DFT results

r2SCAN meta-GGA gives SnAu₂CaGe (P4/nmm) an absorptive part of the interband relative permittivity at 3 eV of 16 and an absorptive part of the interband relative permittivity at 5 eV of 6.1.
r2SCAN meta-GGA gives ZnAg₂KF₅ (Immm) a F 2p orbital occupancy per atom of 5.8 and an occupied F 2p band centre relative to the VBM of -3.56 eV.